magnesium- and zirconium-codoped wurtzite GaN, with 8.33% and 8.33% of cation sites occupied, respectively, stress-free, Ga40Mg4Zr4N48 SQS supercell, one configuration / PBEsol (remark: the same calculation in HSE06 missed its lab check) / theoretical band gap (counting any defect levels) 1.82 eV
β-silicon nitride (space group P63/m), C_N–C_N pair, charge -1, spin 1/2, on the N site with 3 Si at a mean 1.73 Å and the N site with 3 Si at a mean 1.73 Å, about C3h symmetry, nucleus: Si with 4 N at 1.73 Å, 3.88 Å from the atom with the most spin, mean of 3 alike / DD-PBE0 on HSE06 geometries (remark: this charge is never the stable one) / spin density integrated over the atom's Voronoi cell 0.000 electrons
an isolated pair of neutral Ge and Ag atoms, lowest electronic state found, head-on collision, by centre-of-mass energy / scalar-relativistic r2SCAN (remark: not checked against measurements) / distance of closest approach at 1 eV 1.858 Å / distance of closest approach at 3 eV 1.758 Å / distance of closest approach at 10 eV 1.576 Å / distance of closest approach at 30 eV 1.359 Å / distance of closest approach at 100 eV 1.109 Å / distance of closest approach at 300 eV 0.877 Å
Al-terminated L12 Al3Sc(100) roughened by a half-monolayer strip of its own atoms between two straight steps, neighbouring steps ca. 12.3 Å apart, surface area 100 Å² per cell / LAK + Boltzmann transport (remark: the same calculation in r2SCAN missed its lab check on pure metals) / drift-momentum loss fraction 1 − p on electron scattering (specular = 0) 0.535 / direction-averaged (ρ − ρ_bulk)·d per surface of a thick film 14.39 μΩ cm nm / thick-film resistivity increase times thickness per surface for current along [010], parallel to the steps 8.28 μΩ cm nm / surface-scattering resistivity × thickness per surface of a thick film, for transport across the steps along [001] 20.49 μΩ cm nm
bare ruthenium(0001), reaction [C2H3O2]* + TiCl4 → Cl* + [C2H3O2]TiCl3* at a full inhibitor layer of acetic acid (bound by AcOH → C2H3O2* + ½ H2; 7.6 per nm²), 1.57 nm² slab cell, gas phase at 10 Pa / transition-state theory on rev-vdW-DF2//r2SCAN+rVV10 (remark: not checked against measurements; the adsorbed precursor is ionized, so this holds only at about one per cell; with estimated vibrations) / activation energy for reaction out of the adsorbed state from the Arrhenius equation at 250 °C 2.05 eV / log10[k(250 °C)/s⁻¹] for the adsorbed precursor state reacting -8.0
(110) face of bare molybdenum, ordered monolayer of the amine C6H7N (R-NH2 → RNH2*, R = phenyl) / BEEF-vdW on rev-vdW-DF2 geometries (remark: this kind of calculation missed its lab check) / packing density with the lowest energy per molecule among 3.58, 4.09 and 4.77 4.77 molecules/nm²
NiOCl⁺(g) dissociating from its rearranged geometry to NiO⁺(g) and Cl(g) / ωB97M-V//ωB97X-D3(BJ) (remark: not checked against measurements; unsure, as CCSD(T) disagrees; spin-contaminated; lacks the spin-orbit correction) / D(0 K) 2.30 eV
InGaZnO4 in the amorphous phase, Ga atom (bonded to 5 O; 3.38 Å from the defect) at interstitial H (charge +1; as a hydroxyl; nearest metals Ga at 2.5 Å, Zn at 2.6 Å, Zn at 2.7 Å, In at 2.7 Å and Zn at 3.1 Å) / HSE06 on r2SCAN geometries (remark: such values missed their lab check; a learned potential made the glass) / ⁷¹Ga NMR quadrupolar coupling parameter C_Q 20.9 MHz